First-principles data

GeS2Y3 [P-3m1] was studied in r2SCAN+rVV10, where its magnetization M equals 0.00 μ_B/atom.
Co5Mn4Zn [P4/mmm] was studied in DFT-r2SCAN (remark: the magnetic order is undecided), where its magnetization M equals 0.00 μ_B/atom.
Within DFT-HSE06, La3YO6 [R-3] is found to have a magnetization M of 0.00 μ_B/atom.
Within DFT-PBEsol, PtSbSn [P2/m] is found to have a magnetization M of 0.00 μ_B/atom.
Ba3Bi2O9Te [P-3c1] was studied in DFT-r2SCAN, where its magnetization M equals 0.00 μ_B/atom.
As7MnS8Si8 [P1] was studied in r2SCAN+rVV10 (remark: the magnetic order is undecided), where its magnetization M equals 0.17 μ_B/atom.
MnFe6Ge6 [P6/mmm] was studied in DFT-r2SCAN, where its magnetization M equals 1.32 μ_B/atom.
N3NaSi2 [Cmc2_1] was studied in DFT-r2SCAN, where its magnetization M equals 0.00 μ_B/atom.
Within DFT-PBEsol, cadmium carbodiimide (CdCN2) [R-3m] is found to have a magnetization M of 0.00 μ_B/atom.
Within r2SCAN+rVV10, Co4In9Sc11 [Cmmm] is found to have a magnetization M of 0.00 μ_B/atom.
GdPtY [Pnma] was studied in r2SCAN+rVV10, where its magnetization M equals 0.00 μ_B/atom.
Within optB86b-vdW, Al2CuLiTe4 [I-4] is found to have a magnetization M of 0.00 μ_B/atom.